First-principles data

We ran r2SCAN+rVV10 on a neutral Se vacancy in Bi3Te2Se (space group P-3m1) (36-atom cell, from the pure elements) and found that its ΔEf is 2.3 eV. We ran HSE06 on a neutral Mo-on-N antisite (next to 2 Hf and 3 Mo) in HfMoN2 (space group P-6m2) (32-atom cell, from the pure elements) (remark: doubtful: it includes the strain energy of another functional's geometry) and found that its ΔEf is 5.6 eV. We ran GGA-PBEsol on a neutral V interstitial in VCoSi (space group R-3m) (24-atom cell, from the pure elements) and found that its ΔEf is -0.8 eV. When a Ni_Se^× center in triclinic Ni2NbTe2Se (space group P-1, no. 2) (36-atom supercell, referenced to the pure elements) is calculated with HSE06 (remark: doubtful: it includes the strain energy of another functional's geometry), the ΔEf is 3.2 eV. When a V_Ge^× center in triclinic CsGeBrI2 (space group P1, no. 1) (30-atom supercell, referenced to the pure elements) is calculated with GGA-PBEsol (remark: doubtful), the ΔEf is 1.1 eV. We ran HSE06 on a V_K^× center in monoclinic potassium silver gold phosphide K4AgAuP2 (space group C2/m, no. 12) (32-atom supercell, referenced to the pure elements) (remark: doubtful: it includes the strain energy of another functional's geometry) and found that its ΔEf is 1.5 eV. We ran HSE06 on a V_S^× center (site 3 of 3) in monoclinic barium thorium copper sulfide Ba2ThCu2S5 (space group C2/m, no. 12) (30-atom supercell, referenced to the pure elements) (remark: doubtful: it includes the strain energy of another functional's geometry) and found that its ΔEf is 4.3 eV. When an Ag_Pd^× center (site 1 of 4) in monoclinic Pd-Ag-Zn compound Pd8AgZn2 (space group C2/m, no. 12) (33-atom supercell, referenced to the pure elements) is calculated with SOGGA (remark: doubtful: it includes the strain energy of another functional's geometry), the ΔEf is 0.0 eV. When a Xe_i^× center in monoclinic rubidium sodium copper arsenide RbNaCuAs (space group P2_1/m, no. 11) (32-atom supercell, referenced to the pure elements) is calculated with N12, the ΔEf is 2.2 eV. When a neutral Si-on-Sn antisite in SnGeSi (space group P-3m1) (24-atom cell, from the pure elements) is calculated with WC (remark: doubtful: it includes the strain energy of another functional's geometry), the ΔEf is -0.2 eV. We ran rVV10 on a Sb_Ga^× center (next to 2 As and 2 Sb) in orthorhombic ordered In0.5Ga0.5As0.75Sb0.25 (space group Pmm2, no. 25) (32-atom supercell, referenced to the pure elements) (remark: doubtful: it includes the strain energy of another functional's geometry) and found that its ΔEf is 1.8 eV. When a V_Pt^× center (5-fold site) in tetragonal strontium platinum indium germanide Sr2Pt3InGe4 (space group P-4m2, no. 115) (30-atom supercell, referenced to the pure elements) is calculated with r2SCAN+SOC (remark: doubtful: it includes the strain energy of another functional's geometry), the ΔEf is 2.4 eV. We ran PET-OMat-S (machine-learned potential) on a H_i^× center in trigonal CdTlSbCl6 (space group P312, no. 149) (27-atom supercell, referenced to the pure elements) and found that its ΔEf is 1.4 eV. We ran r²SCAN on a V_Hf^× center (next to 3 C and 3 N) in trigonal ZrHfCN (space group P3m1, no. 156) (32-atom supercell, referenced to the pure elements) and found that its ΔEf is 6.8 eV. We ran optPBE-vdW on a P_i^× center in rhombohedral Y8Ge3PS4 (space group R-3m, no. 166) (32-atom supercell, referenced to the pure elements) (remark: doubtful: it includes the strain energy of another functional's geometry) and found that its ΔEf is 1.2 eV. We ran GGA-PBEsol on a V_O^× center in cubic strontium scandium oxide SrSc2O4 (space group Fd-3m, no. 227) (56-atom supercell, referenced to the pure elements) and found that its ΔEf is 6.2 eV.